We ran r2SCAN on chlorine at the oxygen position in alpha-Al2O3 (R-3c) (charge +1) and found that its mean Bader charge per atom for 2 Al atoms lying 2.1 Å from the defect center is 2.49 e, its mean Bader charge per atom for 2 Al atoms lying 2.3 Å from the defect center is 2.50 e, its mean Bader charge per atom for 6 O atoms lying 2.7 Å from the defect center is -1.66 e, its mean Bader charge per atom for 4 O atoms lying 2.8 Å from the defect center is -1.67 e, its QTAIM charge of a single O atom 2.9 Å away from the defect centre is -1.67 e and its mean Bader charge per atom for 2 O atoms lying 3.9 Å from the defect center is -1.67 e.